Calculated properties

Within LDA on r2SCAN+rVV10 geometries, substitutional magnesium at the Hf site in the 180° polarization domain wall lying on (100) in Pca2_1 HfO2 (tetragonal mode flipped across the wall, polar layers aligned, charge state -2, fractional position (0, 0, 0) in the non-polar parent cell, 1 defect per 51 Å² of wall) (remark: not checked against measurements; uncorrected for its images' field, which can attract the wall) is found to have an energy of attraction between the defect and the domain wall (negative if they repel) of 0.319 eV and an absolute energy difference between the two domains of 0.001 eV.